{"formula": "a-SiO2 with OH:Si = 1:6 (Si36O75H6 cell)", "case": "reaction Si-OH + HF → Si-F + H2O of one molecule with one Si-OH bond, at one 1.62 Å bond picked for a low transition state, with the attacked Si bonded to 4 O, and the leaving O to 1 H and 1 Si at an angle of 122° to the bond, in the product", "xc": "r2SCAN+rVV10", "remark": "the glass is a bond-switching model", "Si–F_mol distance at the attacked Si [Å]": 1.59}
{"formula": "a-SiCN:H with 39 at.% H (modeled as Si36N22C28H54)", "case": "reaction Si-CH3 + HF → Si-F + CH4 of one molecule with one Si-CH3 bond, product geometry, one site chosen for a low TS energy (before reaction: bond length 1.86 Å, Si under attack bound to 2 N and 2 C, departing C bound to 3 H and 1 Si at 110°, 111° and 112° from the bond)", "xc": "r2SCAN+rVV10", "remark": "the glass is a bond-switching model", "Si–F_mol distance at the attacked Si [Å]": 1.61}
{"formula": "hydrogenated amorphous silicon carbide (SiC:H) with 42% H (modelled as Si40C44H60)", "case": "reaction Si-CH3 + HF → Si-F + CH4 of one molecule with one Si-CH3 bond, at one 1.89 Å bond picked for a low product, with the attacked Si bonded to 4 C, and the leaving C to 3 H and 1 Si at angles of 104°, 109° and 122° to the bond, in the product", "xc": "r2SCAN+rVV10", "remark": "the glass is a bond-switching model", "Si–F_mol distance at the attacked Si [Å]": 1.63}
{"formula": "a-Si:H with C_H = 10 at.% (simulation cell: H12Si108)", "case": "reaction Si-H + HF → Si-F + H2 of one molecule with one Si-H bond, at one 1.49 Å bond picked for a low transition state, with the attacked Si bonded to H at 1.49, H at 1.49, Si at 2.30 and Si at 2.30 Å, and the leaving H to Si at 1.49 Å, the 2nd of 2 such, in the product", "xc": "r2SCAN+rVV10", "remark": "a learned potential made the glass", "Si–F_mol distance at the attacked Si [Å]": 1.63}
{"formula": "porous organosilicate glass (SiCOH) with a CH3:Si ratio of 2:3 (Si27C18O45H54 model)", "case": "reaction Si-CH3 + HF → Si-F + CH4 of one molecule with one Si-CH3 bond, one representative 1.84 Å Si–C bond, first shell of attacked Si: 3 O + 1 C, of leaving C: 3 H + 1 Si at 111°, 111° and 111° from the bond, values for the reacted structure", "xc": "r2SCAN+rVV10", "remark": "the glass is a bond-switching model", "Si–F_mol distance at the attacked Si [Å]": 1.59}
{"formula": "fluorosilicate glass (SiOF) with 7% F (modelled as Si36F8O68)", "case": "reaction Si-F + HF → Si-F + HF of one molecule with one Si-F bond, at one 1.58 Å bond picked for a low transition state, with the attacked Si bonded to F at 1.58, O at 1.60, O at 1.61 and O at 1.61 Å, and the leaving F to Si at 1.58 Å, the 2nd of 2 such, in the product", "xc": "r2SCAN+rVV10", "remark": "the glass is a bond-switching model", "Si–F_mol distance at the attacked Si [Å]": 1.58}
{"formula": "Si44N62H26 supercell representing amorphous SiN:H with 20 at% H", "case": "reaction Si-H + HF → Si-F + H2 of one molecule with one Si-H bond, at one 1.48 Å bond picked for a low transition state, with the attacked Si bonded to H at 1.48, N at 1.69, N at 1.72 and N at 1.78 Å, and the leaving H to 1 Si, in the product", "xc": "r2SCAN+rVV10", "remark": "the glass is a bond-switching model", "Si–F_mol distance at the attacked Si [Å]": 1.62}